1. Cd7S5Se2 (space group I-4m2), +2.25% shear strain between [001] and [110]: PBEsol mh* (harmonic average over directions) 0.247 m_0, total energy per atom referenced to zero strain 0.999 meV per atom, shear component of the stress tensor 0.549 GPa
2. HfWSiPd (space group Pmmm, #47): PBEsol D(E) averaged from about 0.2 eV below to about 0.2 eV above EF 0.558 states/eV per atom, average Fermi velocity 3.307 10⁵ m/s